Calculated properties

When N/Ir(100) with 6.8 N atoms nm⁻² adsorbed on the originally clean surface (simulation cell with a 1.18 nm² cross-section parallel to the surface) is calculated with r2SCAN+rVV10, the mean Bader charge (added N bonded to 3 Ir) is -0.81 e and the mean N-Ir bond length (added N bonded to 3 Ir) is 1.955 Å.
We ran r2SCAN+rVV10 on initially bare Si(100), with buckled dimers (p(2×2)), after adsorbing 1.7 N per nm² (1.18 nm² cell) (remark: a rebuilt layer, which a real surface needn't reach) and found that its mean Bader charge (added N bonded to 3 Si, with at least one of those over 0.6 Å above it) is -2.31 e and its mean N-Si bond length (added N bonded to 3 Si, with at least one of those over 0.6 Å above it) is 1.772 Å.
When hydroxylated anatase TiO2(001), with 4.7 terminal OH per nm², after adsorbing 4.7 HF per nm² (1.28 nm² cell) is calculated with r2SCAN+rVV10 (remark: a rebuilt layer, which a real surface needn't reach), the mean Bader charge (added F bonded to 2 Ti) is -0.74 e and the mean F-Ti bond length (added F bonded to 2 Ti) is 1.993 Å.
We ran r2SCAN+rVV10 on the surface formed by adsorbing HCl on bare rutile GeO2(110) at an areal density of 3.7 nm⁻² (simulation cell with a 1.07 nm² cross-section parallel to the surface) (remark: sensitive to the slab's thickness) and found that its mean Bader charge (added H bonded to 1 O) is 0.64 e and its mean H-O bond length (added H bonded to 1 O) is 0.988 Å.